Computed values

Q: What does r2SCAN meta-GGA give for Y2Ru3Ge [R-3m]?
A: The density is 8.60 g/cm³, the energy above competing phases is 85 meV/atom, the cohesive energy is 5.64 eV/atom and the states at Fermi level is 0.71 per eV per atom.

Q: What does r²SCAN with independent particles and HSE06's gap, at long wavelengths give for KLi11B2P2(PO4)4 [Imm2, No. 44]?
A: The long-wave birefringence by independent particles is 0.402 and the long-wave refractive index by independent particles is 1.88.

Task: estimate the r2SCAN meta-GGA result for RaZnCl2F2 [Cmc21].
Answer: magnetic moment 0.00 μB/atom

Q: What does r²SCAN+rVV10 give for SrPbO2 [P21/m]?
A: The formation energy is -2.13 eV/atom.

Task: estimate the HSE06 hybrid DFT result for SiP4SeCl2 [P21/c].
Answer: calculated least direct gap 1.50 eV and calculated band gap with spin-orbit coupling 1.50 eV

Task: estimate the r2SCAN meta-GGA result for YRh3O6 (yttrium rhodium oxide) [C2/m, No. 12].
Answer: magnetic moment 0.00 μB/atom

Task: estimate the r2SCAN meta-GGA result for spinel-like lithium cobaltate.
Answer: electronic permittivity by r2SCAN 6.08

Task: estimate the r2SCAN meta-GGA result for cubic titanium(IV) pyrophosphate [Pa-3, No. 205].
Answer: bulk modulus 135 GPa

Q: What does r2SCAN meta-GGA give for ZrOsTe (zirconium osmium telluride) [F-43m, No. 216]?
A: The bulk modulus is 161 GPa.

Task: estimate the r²SCAN+rVV10 result for the (001) surface of KAcS2 (potassium actinium sulfide) [I41/amd, No. 141].
Answer: surface energy 0.57 J/m2

Task: estimate the r2SCAN meta-GGA result for Ho3MgBi5 [P63/mcm].
Answer: density 10.40 g/cm³, energy above competing phases 164 meV/atom and states at Fermi level 0.61 per eV per atom

Task: estimate the r2SCAN meta-GGA result for Tl3BiO3 (thallium bismuth oxide) [R3, No. 146].
Answer: calculated band gap 1.00 eV

Q: What does HSEsol give for Ag3Sn3Ge2P6 [I-43m, No. 217]?
A: The calculated band gap is 1.32 eV.

Task: estimate the r²SCANh result for Ir5Ta9O30 (iridium tantalum oxide) [C2, No. 5].
Answer: magnetic moment 0.00 μB/atom

Task: estimate the r2SCAN meta-GGA result for MgNb2N3 [P63/mmc].
Answer: volume 10.5 Å³/atom

Task: estimate the r2SCAN meta-GGA result for CuCoTe2 (copper cobalt telluride) [P-3m1, No. 164].
Answer: volume 19.4 Å³/atom

Q: What does r2SCAN meta-GGA give for Sc3Ti4N8 (scandium titanium nitride) [R-3m, No. 166]?
A: The shear modulus is 177 GPa and the Young's modulus is 424 GPa.

Q: What does r²SCAN+D4 give for W4P3Te2 [R3m]?
A: The magnetic moment is 0.00 μB/atom.

Q: What does r2SCAN meta-GGA give for ScHf2ZrC4 (scandium hafnium zirconium carbide) [R-3m, No. 166]?
A: The bulk modulus is 215 GPa.

Q: What does r²SCAN+rVV10 give for K4Ba3Bi7O21 (potassium barium bismuth oxide) [P4/mmm, No. 123]?
A: The contrast of the reflectance between polarisations at 555 nm is 0 points.

Q: What does r2SCAN meta-GGA give for NiGeTe [Pbca, No. 61]?
A: The density is 7.65 g/cm³, the energy above competing phases is 26 meV/atom, the cohesive energy is 3.78 eV/atom and the states at Fermi level is 0.18 per eV per atom.

Task: estimate the r2SCAN meta-GGA result for MgAl2SiP4 [Cm, No. 8].
Answer: bulk modulus 85 GPa

Task: estimate the r²SCAN+U result for CuGeO3 (copper metagermanate) [P21/c, No. 14] (remark: without scattering by spins).
Answer: lattice thermal conductivity along a at 300 K by the Boltzmann equation in r2SCAN+U 10.53 W/(m K), lattice thermal conductivity along b at 300 K by the Boltzmann equation in r2SCAN+U 10.53 W/(m K), lattice thermal conductivity along c at 300 K by the Boltzmann equation in r2SCAN+U 13.55 W/(m K), lattice thermal conductivity in its best direction at 300 K by the Boltzmann equation in r2SCAN+U 14.69 W/(m K) and mean lattice thermal conductivity with one isotope of each element at 300 K by the Boltzmann equation in r2SCAN+U 11.85 W/(m K)

Task: estimate the r2SCAN meta-GGA result for Ta9W [Cmme].
Answer: formation energy -0.01 eV/atom

Q: What does PBEsol, with the gap widened to HSE06's give for MgSb (magnesium antimonide) [Pbca, No. 61] (carriers: electrons)?
A: The electronic permittivity with the gap widened to HSE06's is 13.5 and the static permittivity with the gap widened to HSE06's is 20.8.

Task: estimate the HSE06, intrinsic part, bands filled at 300 K result for HfGeTe [P4/nmm].
Answer: spin Hall conductivity in HSE06 -245 ħ/e S/cm and spin Hall conductivity in HSE06 with the spin along its own flow 53 ħ/e S/cm

Task: estimate the r2SCAN meta-GGA result for ZnInSbTe [Pca21, No. 29].
Answer: shear modulus 23 GPa and Young's modulus 58 GPa

Task: estimate the r2SCAN meta-GGA result for BaRh2Ge2 (barium rhodium germanide) [I4/mmm, No. 139].
Answer: magnetic moment 0.00 μB/atom

Task: estimate the Boltzmann equation in the hybrid HSE06 result for SnSi2N2 [Cmc21, No. 36] (temperature: 300).
Answer: mean lattice thermal conductivity in HSE06 at 300 K 47.3 W/(m K), lattice thermal conductivity in its worst direction at 300 K by the Boltzmann equation in HSE06 35.53 W/(m K), ratio of the best direction's lattice thermal conductivity to the worst's at 300 K by the Boltzmann equation in HSE06 1.73, mean width of the phonons, as a share of their frequency, at 300 K by the Boltzmann equation in HSE06 0.30 % and share of the lattice thermal conductivity that is tunnelling between modes at 300 K by the Boltzmann equation in HSE06 0.00 %

Q: What does r²SCAN+rVV10 give for PdPt2Te3 [P63/mmc]?
A: The magnetic moment is 0.00 μB/atom.

Q: What does r²SCAN, quasi-harmonic to first order give for CoAs [Pnma]?
A: The mean linear thermal expansion at 300 K by r2SCAN is 12.1 10⁻⁶/K, the mean linear thermal expansion from 300 to 1000 K by r2SCAN is 12.8 10⁻⁶/K, the mean Grüneisen parameter at 300 K by r2SCAN is 1.93 and the thermal pressure coefficient at 300 K by r2SCAN is 5.63 MPa/K.

Task: estimate the r²SCAN+rVV10 result for YWB4 (yttrium tungsten boride) [Cmmm, No. 65].
Answer: density 8.28 g/cm³, energy above competing phases 7 meV/atom, cohesive energy 6.97 eV/atom and states at Fermi level 0.05 per eV per atom